Calculated properties

When In$_2$O$_7$V$_2$ (space group C2/m) is calculated with r2SCAN+U+rVV10, the theoretical electronic band gap is 0.5 eV.